{"formula": "SiCl3N(CH3)2/HfSi(210) adsorption system (Si-terminated surface, crystal axes chosen so that b < c < a)", "xc": "rev-vdW-DF2", "shortest N–Hf bond length between adsorbate and surface [Å]": 2.60, "shortest Cl–Hf bond length between adsorbate and surface [Å]": 3.14, "internal C-N bond length of the adsorbate [Å]": 1.50, "internal N-Si bond length of the adsorbate [Å]": 1.78, "longest Si–Cl bond in the adsorbed species [Å]": 2.06}